Computed values

Calculations on trigonal CrWN2 (P3m1, No. 156) with LAK (remark: doubtful) yield a total density of states (TDOS) at EF of 0.503 states/eV per atom.
Calculations on molybdenum (Mo) with PBEsol+SOC yield a total density of states (TDOS) at EF of 0.584 states/eV per atom and a mean magnitude of the group velocity on the Fermi surface of 8.137 10⁵ m/s.